DFT results

When MoWC (10-10) (space group P-3m1, No. 164) (d_slab = 10.5 Å) is calculated with v2-sregTM, the density of states within about 0.2 eV of the Fermi level is 0.634 states/eV per atom.
When InAuSb (11-20) (space group P3m1, No. 156) (d_slab = 8.1 Å) is calculated with HSE06, the density of states within about 0.2 eV of the Fermi level is 0.419 states/eV per atom.
When Zr3Hf2N4 (space group P-3m1, No. 164) is calculated with PBEsol, the density of states within about 0.2 eV of the Fermi level is 0.543 states/eV per atom.
We ran HSE12 on Ga4Sc3Ge2 (10-10) (space group P-62m, No. 189) (d_slab = 17.8 Å) and found that its density of states within about 0.2 eV of the Fermi level is 0.359 states/eV per atom.
We ran PBEsol on IrTiHf2O8 (100) (space group Cmm2, No. 35) (d_slab = 10.0 Å) and found that its density of states within about 0.2 eV of the Fermi level is 0.403 states/eV per atom, its spin polarisation near the Fermi level is 8.96 % and its largest spin moment on one atom is 0.695 μB.
When AgAu3Sc2 (space group P4mm, No. 99) is calculated with PBEsol, the density of states within about 0.2 eV of the Fermi level is 0.365 states/eV per atom, the shear modulus (Hill average) is 54.31 GPa, the Young's modulus (Hill average) is 142.9 GPa, the elastic constant C11 is 161.7 GPa, the elastic constant C12 is 118.9 GPa and the elastic constant C13 is 92.11 GPa.
When BaPt2CuGa4 (space group R-3m) is calculated with rev-vdW-DF2, the density of states within about 0.2 eV of the Fermi level is 0.434 states/eV per atom.
We ran BEEF-vdW on NiZrSi2 (001) (space group Cmcm, No. 63) (d_slab = 5.7 Å) and found that its density of states within about 0.2 eV of the Fermi level is 0.659 states/eV per atom.
When Ti5Te4 (110) (space group I4/m, No. 87) (d_slab = 14.3 Å) is calculated with HSE06, the density of states within about 0.2 eV of the Fermi level is 0.555 states/eV per atom.
When the (110) surface of Zr6C3O2 (space group C2/m) (14.1 Å film) is calculated with LDA, the density of states within about 0.2 eV of the Fermi level is 0.477 states/eV per atom.
We ran PBEsol on ZnCuScMg (110) (space group F-43m, No. 216) (d_slab = 6.8 Å) and found that its density of states within about 0.2 eV of the Fermi level is 0.737 states/eV per atom.
When Ni2MoSi3 (11-20) (space group R3m, No. 160) (d_slab = 7.5 Å) is calculated with PBEsol, the density of states within about 0.2 eV of the Fermi level is 0.698 states/eV per atom.
We ran r2SCAN+SOC on the (110) surface of Zr2NbRh (space group P4/mmm) (11.6 Å film) and found that its density of states within about 0.2 eV of the Fermi level is 1.115 states/eV per atom.
When a (0001) film of Rh (≈13-Å-thick layer) is calculated with LDA, the density of states within about 0.2 eV of the Fermi level is 1.726 states/eV per atom.
We ran r²SCAN on the (001) surface of IrAg2Zn8 (space group Immm) (5.7 Å film) and found that its density of states within about 0.2 eV of the Fermi level is 0.317 states/eV per atom.
We ran HSE06 on SnGe4C (010) (space group Cm, No. 8) (d_slab = 5.7 Å) (remark: doubtful: the run may have ended in a false, metastable or unconverged electronic or spin state) and found that its density of states within about 0.2 eV of the Fermi level is 0.333 states/eV per atom.
When HfY5N6 (010) (space group C2/m, No. 12) (d_slab = 15.2 Å) is calculated with r²SCAN, the density of states within about 0.2 eV of the Fermi level is 0.229 states/eV per atom.
When Al (001) (space group P4132, No. 213) (d_slab = 8.7 Å) is calculated with PBEsol, the density of states within about 0.2 eV of the Fermi level is 0.395 states/eV per atom.
When the (110) surface of Sc3Ni2Ga (space group P4/mmm) (4.5 Å film) is calculated with HSE06 (remark: doubtful), the density of states within about 0.2 eV of the Fermi level is 0.726 states/eV per atom.
When a (100) film of Co5Ta4 (parent-cubic {110} orientation, thickness of about 12 Å, with replacement of the outermost cobalt by nickel) is calculated with HSE06, the density of states within about 0.2 eV of the Fermi level is 0.697 states/eV per atom.
When PdV4 (010) (space group Fmmm, No. 69) (d_slab = 8.5 Å) is calculated with vdW-DF, the density of states within about 0.2 eV of the Fermi level is 1.168 states/eV per atom.
When a (110) film of SrTl (about 8 Å thick, with Ba for the outermost Sr) is calculated with r²SCAN (remark: doubtful), the density of states within about 0.2 eV of the Fermi level is 0.475 states/eV per atom.
We ran PBEsol on a (100) film of PtCoSr2O6 (~8 Å thick, outermost O replaced by Se) and found that its density of states within about 0.2 eV of the Fermi level is 0.615 states/eV per atom, its spin polarisation near the Fermi level is -16.58 % and its largest spin moment on one atom is 2.293 μB.
We ran r²SCAN on Zn5Au2Ca (010) (space group Immm, No. 71) (d_slab = 11.1 Å) and found that its density of states within about 0.2 eV of the Fermi level is 0.375 states/eV per atom.